First-principles data

| formula | system | functional | remark | adlayer energy of formation normalized per adsorbate, 4.8 adsorbates per nm², reference gases HF, SiH₄ and H₂ [eV] | adlayer energy of formation normalized per adsorbate, 8.0 adsorbates per nm², reference gases HF, SiH₄ and H₂ [eV] | adlayer energy of formation normalized per adsorbate, 11.3 adsorbates per nm², reference gases HF, SiH₄ and H₂ [eV] |
|---|---|---|---|---|---|---|
| SiF on Si-terminated t-WSi₂(112) | supercell area of 1.24 nm² | rev-vdW-DF2 | not checked against measurements; the surface itself rearranges | -1.42 | -1.38 | -1.23 |